Calculated properties

Q: What does detailed balance with unit sticking on RPBE//rev-vdW-DF2 give for RuF4 adsorbed on the Al/Ru-terminated RuAl(110) surface (remark: the same calculation in rev-vdW-DF2 missed its lab check on binding energies; some starts fell apart, so it may be short-lived)?
A: The lg(k_des/s⁻¹) at T = 200 °C is -19.0, the lg(k_des/s⁻¹) at T = 300 °C is -12.4 and the lg(k_des/s⁻¹) at T = 400 °C is -7.9.

Q: What does r2SCAN+rVV10 give for a RuAl(110)/Pca2_1-Hf0.5Zr0.5O2(001)/RuAl(110) heterostructure under short-circuit boundary conditions (8 cation planes thick, ordered alloy, CsCl-type RuAl strained to fit the film, abrupt single-domain model, polarization counted from cubic fluorite, with 1/2 O added and 1/2 H added for each outermost cation at its top interface, polarized away from the top interface) (remark: not checked against measurements)?
A: The out-of-plane E-field in the film (negative if depolarizing) is 0.5 MV/cm.

Q: What does DFT-r2SCAN give for monoclinic (P21/c) Hf0.75Zr0.25O2 with Ca on 6.25% of the cation sites and compensating vacancies on 3.12% of the O sites (stress-free, one quasi-random Hf23Zr7Ca2O62 cell) (remark: not checked against measurements)?
A: The smallest of the three pseudocubic lattice parameters is 5.138 Å, the intermediate pseudocubic lattice constant is 5.209 Å and the long-axis lattice parameter of the pseudocubic cell is 5.314 Å.

Task: estimate the PBEsol (partly with r2SCAN force constants) + T-matrix and Boltzmann transport result for an Y_Si center in 3C-carborundum (space group F-43m) (charge +1, 2 unpaired electrons, no free-carrier scattering) (remark: the same calculation in r2SCAN missed its lab check on dopants that give free carriers; the defect's scattering is probably a little low; leaves out scattering by the defect's spin or reorientation; may not be converged in the phonon mesh; from a small supercell, whose images affect the defect strongly).
Answer: lattice thermal conductivity (LTC) with 1 × 10^17 defects/cm^3 at T = 300 K 478 W/mK, lattice thermal conductivity at 300 K for a defect concentration of 1 × 10¹⁸ cm⁻³ 447 W/mK, lattice thermal conductivity at 300 K for a defect concentration of 1 × 10¹⁹ cm⁻³ 338 W/mK and lattice thermal conductivity κ_L (300 K, 1e20 defects/cm³) 155 W/mK

Q: What does DFT-HSE06 give for the (Sn_Hf + W_Hf) complex in monoclinic hafnium(IV) oxide (space group P21/c) (charge -2, spin 1, about C1 symmetry, nucleus: Hf with 7 O at 2.04 to 2.24 Å, 3.39 Å from the atom with the most spin) (remark: hardly checked against measurements for such a metal; the isotropic part lacks core polarization)?
A: The ¹⁷⁷Hf isotropic hyperfine parameter a_iso is 9.01 MHz and the ¹⁷⁷Hf anisotropic hyperfine parameter b (A∥ = a + 2b) is 0.26 MHz.

Task: estimate the RPBE on r2SCAN geometries result for a Mg_i center in niobium subnitride (Nb2N) (space group P-31m) (remark: not checked against measurements).
Answer: E_sol(Mg) vs. bulk Mg 6.57 eV

Task: estimate the ωB97M-V//ωB97X-D3(BJ) result for the gas-phase ion-pair formation e⁻ + Nb(CF3)Cl4 → Nb(CF3)Cl3⁺ (rearranged) + Cl⁻ + e⁻ (remark: not checked against measurements).
Answer: E_th (thermochemical, 0 K) 7.60 eV

Task: estimate the DFT-HSE06 result for interstitial Zn in Al4Sb3As (space group P-43m) (an ordered alloy, with the pure elements as reservoirs) (remark: a lower state may be missing; not checked against measurements).
Answer: formation energy with the Fermi level at midgap 1.49 eV, equilibrium charge state for a mid-gap Fermi level 1 e, formation energy E_f of the defect with charge +2 for a Fermi level at the top of the valence band 0.58 eV, formation energy E_f of the defect with charge +1 for a Fermi level at the top of the valence band 0.78 eV and formation energy E_f of the defect with charge 0 for a Fermi level at the top of the valence band 1.51 eV

Q: What does rev-vdW-DF2 give for the dissociation of adsorbed CH3CH(CH3)OH into adsorbed CH3CH(CH3)O and H on I-precovered Mo(110) (5.3 I atoms per nm²) (1.12 nm² cell) (remark: this method missed its lab check on clean surfaces' barriers)?
A: The energy barrier for the surface reaction from the adsorbed initial state is 0.46 eV and the E_TS(covered) − E_TS(clean), both relative to the gas phase is 0.49 eV.

Task: estimate the rev-vdW-DF2 result for an ordered monolayer of the amine C12H27N (R-NH2 → RNH2*, R = dodecyl) on bare MgO(100) (3.25 molecules per nm², 2 per cell) (remark: not checked against measurements).
Answer: reaction energy per molecule relative to the uncoated surface and gas-phase molecules (negative = favorable) -1.53 eV and areal reaction energy ΔE/A (uncoated surface and gas as reference, ΔE < 0 favorable) -5.0 eV/nm²

Task: estimate the DFT-HSE06 result for the (Ca_Al + Ge_Al) complex in corundum (aluminum(III) oxide) (charge -1, spin 1/2, about C3 symmetry, nucleus: Al with 6 O at 1.84 to 1.99 Å, 3.51 Å from the atom with the most spin, mean of 3 alike) (remark: this charge is never the stable one).
Answer: aluminum-27 nuclear quadrupole coupling eQV_zz/h 2.93 MHz, asymmetry parameter η 0.81, Voronoi atomic spin population ρ 0.003 electrons, N_s↑ − N_s↓ in the atom's PAW sphere 0.001 electrons, spin-up minus spin-down p occupation in the atom's PAW sphere 0.001 electrons and integrated d spin density inside the atomic PAW sphere 0.001 electrons

Task: estimate the ωB97M-V//r2SCAN+rVV10 result for the ligand transfer F* + HBr → Br* + HF, which hands Br to a top Zr atom (originally bonded to 6 F) on β-phase ZrF4(100) (1.54 nm² cell) (remark: not checked against measurements).
Answer: energy of the most stable bound state found, relative to the separated reactants -0.59 eV and ΔE_reaction, most strongly bound state found to noninteracting products 0.87 eV